* SiC (P63mc), 6H polytype, in shear on (10-10) along [-12-10], other stresses relaxed: RPBE τ_true at shear strain γ = 1.4% 2.62 GPa, τ_true at shear strain γ = 3.5% 6.50 GPa, τ_true at shear strain γ = 7% 12.7 GPa, τ_true at shear strain γ = 10.5% 18.5 GPa, τ_true at shear strain γ = 14% 23.6 GPa, τ_true at shear strain γ = 17.5% 27.8 GPa
* Cu6Sn5 (C2/c), η′-phase structure, axes b < c < a, β = 98°, in shear on (100) along [010], other stresses relaxed: DFT (PBEsol) τ_true at shear strain γ = 1.4% 0.57 GPa, τ_true at shear strain γ = 3.5% 1.42 GPa, τ_true at shear strain γ = 7% 2.83 GPa, τ_true at shear strain γ = 10.5% 4.24 GPa, τ_true at shear strain γ = 14% 5.49 GPa, τ_true at shear strain γ = 17.5% 6.10 GPa
* Pt2Si (No. 139), sheared along [100] on (011), cell otherwise free to relax: RPBE τ_true at shear strain γ = 1.4% 1.32 GPa, τ_true at shear strain γ = 3.5% 3.31 GPa, τ_true at shear strain γ = 5.2% 4.99 GPa, τ_true at shear strain γ = 6.1% 5.81 GPa, τ_true at shear strain γ = 7% 6.60 GPa, τ_true at shear strain γ = 7.9% 7.28 GPa
* TiO2 (No. 136), rutile-type structure, shear on (010) along [001], other stresses relaxed: DFT (PBEsol) (remark: past the first instability in r2SCAN) τ_true at shear strain γ = 24.5% 24.7 GPa, τ_true at shear strain γ = 28% 26.6 GPa, τ_true at shear strain γ = 31.5% 27.7 GPa, τ_true at shear strain γ = 33% 27.8 GPa, τ_true at shear strain γ = 35% 27.7 GPa, τ_true at shear strain γ = 38.5% 25.8 GPa
* Al3Ni (No. 62), Fe3C-type structure (c < a < b), (010)[001] shear, other stress components relaxed: r2SCAN meta-GGA τ_true at shear strain γ = 17.5% 9.12 GPa, τ_true at shear strain γ = 21% 8.33 GPa
* IrO2 (No. 136), rutile-type structure, shear on (001) along [010], other stresses relaxed: DFT (PBEsol) τ_true at shear strain γ = 35.9% 34.8 GPa, τ_true at shear strain γ = 36.8% 31.2 GPa, τ_true at shear strain γ = 38.5% 28.0 GPa
* Ag (No. 225), sheared along [1-10] on (111), cell otherwise free to relax: r2SCAN meta-GGA (remark: so low a stress is rough, and there may be a later peak) τ_true at shear strain γ = 1.4% 0.25 GPa, τ_true at shear strain γ = 3.5% 0.62 GPa, τ_true at shear strain γ = 7% 1.16 GPa, τ_true at shear strain γ = 10.5% 1.44 GPa, τ_true at shear strain γ = 12.2% 1.49 GPa, τ_true at shear strain γ = 14% 1.48 GPa
* Ru (P63/mmc), in shear on (0001) along [2-1-10], other stresses relaxed: DFT (PBEsol) τ_true at shear strain γ = 1.4% 2.88 GPa, τ_true at shear strain γ = 3.5% 7.10 GPa, τ_true at shear strain γ = 7% 13.5 GPa
* ZnS (No. 186), wurtzite, (0001)[1-100] shear, all other stress components relaxed: r2SCAN meta-GGA τ_true at shear strain γ = 1.4% 0.41 GPa, τ_true at shear strain γ = 3.5% 1.03 GPa, τ_true at shear strain γ = 7% 2.03 GPa, τ_true at shear strain γ = 10.5% 2.97 GPa, τ_true at shear strain γ = 14% 3.82 GPa, τ_true at shear strain γ = 17.5% 4.54 GPa
* Sn (No. 141), white-tin-type structure, (110)[001] shear, other stresses relaxed: r2SCAN meta-GGA τ_true at shear strain γ = 1.4% 0.39 GPa, τ_true at shear strain γ = 3.5% 0.94 GPa, τ_true at shear strain γ = 7% 1.75 GPa
* WC (P-6m2), WC-type structure, in shear on (11-20) along [0001], other stresses relaxed: RPBE τ_true at shear strain γ = 1.4% 4.08 GPa, τ_true at shear strain γ = 3.5% 10.1 GPa, τ_true at shear strain γ = 7% 19.5 GPa, τ_true at shear strain γ = 10.5% 27.7 GPa, τ_true at shear strain γ = 14% 33.8 GPa, τ_true at shear strain γ = 17.5% 37.1 GPa
* Al3Nb (No. 139), D0₂₂, shear (110)/[1-11], all other stress components relaxed: DFT (PBEsol) τ_true at shear strain γ = 1.4% 1.38 GPa, τ_true at shear strain γ = 3.5% 3.42 GPa, τ_true at shear strain γ = 7% 6.72 GPa, τ_true at shear strain γ = 10.5% 9.74 GPa, τ_true at shear strain γ = 14% 12.3 GPa, τ_true at shear strain γ = 17.5% 14.1 GPa
* InAs (No. 216), relaxed (111)[11-2] shear, constant hydrostatic P = 8 GPa, stress and strain measured from the pressurized state: DFT (PBEsol) τ_true at shear strain γ = 1.4% 0.25 GPa, τ_true at shear strain γ = 3.5% 0.59 GPa, τ_true at shear strain γ = 7% 1.08 GPa, τ_true at shear strain γ = 10.5% 1.44 GPa, τ_true at shear strain γ = 14% 1.69 GPa, τ_true at shear strain γ = 17.5% 1.85 GPa
* MgF2 (No. 136), rutile-type structure, shear on (110) along [001], other stresses relaxed: DFT (PBEsol) τ_true at shear strain γ = 21% 9.37 GPa, τ_true at shear strain γ = 24.5% 9.82 GPa, τ_true at shear strain γ = 26.2% 9.74 GPa, τ_true at shear strain γ = 28% 9.44 GPa
* TiSi2 (No. 63), C49 structure, axes a < c < b, shear on (010) along [001], all other stresses relaxed: RPBE τ_true at shear strain γ = 21% 13.9 GPa
* V2AlC (P63/mmc), MAX-phase structure, in shear on (0001) along [1-100], other stresses relaxed: DFT (PBEsol) τ_true at shear strain γ = 12.2% 13.9 GPa, τ_true at shear strain γ = 12.7% 13.7 GPa, τ_true at shear strain γ = 13.1% 13.3 GPa, τ_true at shear strain γ = 14% 11.9 GPa
* ZrC (No. 225), sheared along [1-10] on (110), cell otherwise free to relax: r2SCAN meta-GGA τ_true at shear strain γ = 1.4% 2.52 GPa, τ_true at shear strain γ = 3.5% 6.26 GPa, τ_true at shear strain γ = 7% 12.2 GPa, τ_true at shear strain γ = 10.5% 17.6 GPa
* IrAl3 (P63/mmc), Na3As-type structure, in shear on (01-10) along [2-1-10], other stresses relaxed: RPBE τ_true at shear strain γ = 19.2% 7.35 GPa
* HfS2 (No. 164), 1T, (0001)[1-100] shear, other stresses relaxed: rev-vdW-DF2 (remark: the indices depend on the axes' setting, which may be turned 180° about c from the usual one) τ_true at shear strain γ = 1.4% 0.14 GPa, τ_true at shear strain γ = 3.5% 0.30 GPa, τ_true at shear strain γ = 7% 0.46 GPa, τ_true at shear strain γ = 8.8% 0.48 GPa, τ_true at shear strain γ = 10.5% 0.48 GPa, τ_true at shear strain γ = 14% 0.39 GPa
* PdSi (No. 62), MnP structure with b < a < c, sheared on the (001) plane in the [010] direction, remaining stresses relaxed to zero: DFT (PBEsol) (remark: the structure may change to another form before the highest stress) τ_true at shear strain γ = 12.2% 7.08 GPa, τ_true at shear strain γ = 14% 7.13 GPa
* Ge (No. 227), ordered Ga-for-Ge substitution (1 per 16 Ge sites), neutral Ge15Ga supercell, space group F-43m, (111)[11-2] shear, all other stress components relaxed: RPBE τ_true at shear strain γ = 1.4% 0.39 GPa, τ_true at shear strain γ = 3.5% 0.99 GPa, τ_true at shear strain γ = 7% 1.92 GPa, τ_true at shear strain γ = 10.5% 2.80 GPa, τ_true at shear strain γ = 14% 3.57 GPa, τ_true at shear strain γ = 17.5% 4.17 GPa
* CdTe (No. 216), sheared along [-1-12] on (111), cell otherwise free to relax: RPBE (remark: past the first instability in r2SCAN) τ_true at shear strain γ = 28% 3.18 GPa, τ_true at shear strain γ = 31.5% 3.40 GPa, τ_true at shear strain γ = 33.1% 3.44 GPa, τ_true at shear strain γ = 35% 3.39 GPa
* TaC (Fm-3m), in shear on (110) along [1-10], other stresses relaxed: DFT (PBEsol) (remark: past the first instability in r2SCAN) τ_true at shear strain γ = 10.5% 30.6 GPa, τ_true at shear strain γ = 14% 36.8 GPa, τ_true at shear strain γ = 17.5% 40.3 GPa, τ_true at shear strain γ = 21% 40.7 GPa, τ_true at shear strain γ = 22.8% 40.0 GPa, τ_true at shear strain γ = 24.5% 38.9 GPa
* CaO (No. 225), sheared along [110] on (001), cell otherwise free to relax: RPBE τ_true at shear strain γ = 1.4% 1.03 GPa, τ_true at shear strain γ = 3.5% 2.57 GPa, τ_true at shear strain γ = 7% 5.02 GPa, τ_true at shear strain γ = 10.5% 7.26 GPa, τ_true at shear strain γ = 14% 9.17 GPa, τ_true at shear strain γ = 17.5% 10.7 GPa
* CoSi2 (No. 225), fluorite-type structure, at 2 GPa hydrostatic tension, shear on (001) along [110] with other stresses relaxed, stress and strain relative to the dilated state: DFT (PBEsol) (remark: past the first instability in r2SCAN) τ_true at shear strain γ = 35% 24.5 GPa, τ_true at shear strain γ = 38.5% 24.0 GPa
* InSb (F-43m), in shear on (111) along [1-10], other stresses relaxed: DFT (PBEsol) τ_true at shear strain γ = 21% 2.58 GPa, τ_true at shear strain γ = 24.5% 2.67 GPa, τ_true at shear strain γ = 28% 2.61 GPa
* InP (No. 216), ordered Be-for-In substitution (1 per 8 In sites), neutral In7BeP8 supercell, space group F-43m, (111)[11-2] shear, all other stress components relaxed: r2SCAN meta-GGA τ_true at shear strain γ = 1.4% 0.32 GPa, τ_true at shear strain γ = 3.5% 0.78 GPa, τ_true at shear strain γ = 7% 1.50 GPa, τ_true at shear strain γ = 10.5% 2.16 GPa, τ_true at shear strain γ = 14% 2.76 GPa, τ_true at shear strain γ = 17.5% 3.26 GPa
* GaN (No. 216), sheared along [1-10] on (111), cell otherwise free to relax: DFT (PBEsol) τ_true at shear strain γ = 21% 12.7 GPa, τ_true at shear strain γ = 24.5% 14.0 GPa, τ_true at shear strain γ = 28% 15.1 GPa, τ_true at shear strain γ = 31.5% 16.0 GPa, τ_true at shear strain γ = 35% 16.6 GPa, τ_true at shear strain γ = 38.5% 16.4 GPa
* InN (P63mc), wurtzite structure, in shear on (0001) along [2-1-10], other stresses relaxed: RPBE τ_true at shear strain γ = 1.4% 0.66 GPa, τ_true at shear strain γ = 3.5% 1.63 GPa, τ_true at shear strain γ = 7% 3.19 GPa, τ_true at shear strain γ = 10.5% 4.65 GPa, τ_true at shear strain γ = 14% 5.95 GPa, τ_true at shear strain γ = 17.5% 7.04 GPa
* RuSi (No. 221), sheared along [11-1] on (112), cell otherwise free to relax: RPBE τ_true at shear strain γ = 1.4% 1.58 GPa, τ_true at shear strain γ = 3.5% 4.01 GPa, τ_true at shear strain γ = 7% 7.94 GPa, τ_true at shear strain γ = 10.5% 11.4 GPa
* AlCo (No. 221), sheared along [11-1] on (123), cell otherwise free to relax: RPBE τ_true at shear strain γ = 1.4% 1.29 GPa, τ_true at shear strain γ = 3.5% 3.35 GPa, τ_true at shear strain γ = 7% 6.54 GPa, τ_true at shear strain γ = 10.5% 9.44 GPa, τ_true at shear strain γ = 14% 12.0 GPa, τ_true at shear strain γ = 17.5% 14.0 GPa
* WSe2 (No. 194), 2H polytype, pure shear stress on the (0001) plane in the [2-1-10] direction: r2SCAN+rVV10 τ_true at shear strain γ = 8.8% 0.65 GPa, τ_true at shear strain γ = 10.5% 0.56 GPa